Computed values

[r²SCANh] lanthanum magnesium hydride LaMg2H7 (P4_12_12): computed E_g = 3.6 eV
[r²SCAN] tungsten nitride W2N3 (P6_3/mcm): atomic volume = 11 Å^3/atom
[HSE] KLa5LiMoO18Tc4 (P1): maximum on-site magnetic moment = 1.62 μ_B, net magnetization = 0.09 T, lowest energy among non-FM spin configurations, referenced to FM = -199 meV per magnetic atom
[r²SCAN] tetragonal Heusler FeRh2Sb: maximum on-site magnetic moment = 3.21 μ_B, net magnetization = 0.70 T, unsigned degree of spin polarisation at E_F = 36 %, lowest energy among non-FM spin configurations, referenced to FM = 41 meV per magnetic atom; vs lab value: FeRh2Sb (phase not stated): saturation moment per atom = 0.7 μB (77 K, in 7 kOe)